- TiN in Fm-3m, F trapped at a vacancy of N: PBEsol on rescaled r2SCAN geometries (remark: not checked against measurements) log10 of the vacancies per host atom needed to trap half of the F (100 °C) -78.3, log10 of the vacancies per host atom needed to trap half of the F (400 °C) -43.8, log10 of the vacancies per host atom needed to trap half of the F (800 °C) -27.8